Simulation summary

Task: estimate the an optimally tuned hybrid (PBE-based) result for rhombohedral MgSiF6 (R-3).
Answer: calculated excess of the least direct gap over the band gap, by the optimally tuned hybrid 0.00 eV, tuned share of exact exchange at short range 48.6 % and spread of the Wannier function that it's tuned on 0.53 Å²